Simulation summary

Within HSE06@PBE, a sheet of monoclinic PbSn<sub>2</sub>O<sub>3</sub> (space group #11) (2-layer-thick film) is found to have a calculated smallest direct gap of 2.932 eV.